According to r²SCAN+rVV10 with HSE06 band edges, a MnS(100) (Fm3̄m)/SrMnO₃(100) (Pm3̄m) junction has a VBO (MnS − SrMnO₃) of 1.39 eV and a CBO (MnS − SrMnO₃) of 2.26 eV. At the r²SCAN+rVV10 level, BN(110) (zinc blende structure) with a Pd(111) overlayer shows an interfacial distance of 1.95 Å.